LAK on r2SCAN geometries run on non-crystalline InGaZnO4, O atom (neighbours Ga at 1.82 Å (which has 4 O), Zn at 2.01 Å (4 O), In at 2.06 Å (4 O); 2.95 Å from the defect) at an O vacancy (charge +1; the missing O was bonded to 3 In and 1 Ga; nearest metals In at 2.1 Å, In at 2.2 Å, In at 2.3 Å, Ga at 2.3 Å and Ga at 3.3 Å) (remark: a learned potential made the glass; it may ionize in a larger cell; this form is never the stable one in HSE06) finished: Ns↑ − Ns↓ in the atom's PAW sphere = 0.004 electrons, p-orbital spin population in the atom's PAW sphere = 0.045 electrons